DFT results

Crystal & System & Functional & Remark & Result \\
\hline
H-terminated Si(001)-(2×1) except at the reaction site & reaction Cl* + H* → HCl(g) (recombinative desorption) with one atom from each of two neighbouring top atoms that aren't dimerised (SiH-Cl and GeH-H), 2.36 nm² cell & r2SCAN+rVV10 & this method missed its lab check on barriers; a lower path may exist & activation energy barrier (E$_{a}$) 1.99 eV; reverse activation energy from the adsorbed products 1.34 eV \\
Ge(100)-p(2×2) with tilted dimers and no adsorbates & reaction HfCl3* → HfCl2* + Cl* (further dissociation; following HfCl4 → HfCl3* + Cl*; the grafted Hf is bonded to two Ge of the surface), 1.28 nm² cell & r2SCAN+rVV10 & not checked against measurements & activation energy barrier (E$_{a}$) 1.58 eV \\
amorphous HfO$_{2}$ with 6.7 OH/nm² & reaction O-H* + Ru(EtCp)(NC4H4) → O-Ru(NC4H4)* + EtCpH (Ru(EtCp)(NC4H4) = (ethylcyclopentadienyl)(pyrrolyl)ruthenium), 1.19 nm² cell & r2SCAN+rVV10 & this method missed its lab check on barriers; one patch of a glass that a learned potential made & activation energy from the adsorbed state 2.37 eV; transition-state level, with the zero of energy at the separated reactants 0.48 eV \\
H-terminated Si(001)-(2×1) except at the reaction site & reaction SiH2Cl* + H* → SiH2* + HCl(g) (elimination from an adsorbed fragment; the group's Cl leaves with the other site's H) at the two atoms of one dimer (Ge-SiH2Cl and Ge-H), 2.36 nm² cell & rev-vdW-DF2//r2SCAN+rVV10 & not checked against measurements; a lower path may exist & E$_{act}$, measured from the start of the reaction coordinate 2.55 eV \\